We ran HSE06 hybrid DFT on Zn2SSe (P3m1) (biaxial ε_∥ = +1.6%, (0001) plane) and found that its theoretical smallest direct gap is 2.633 eV.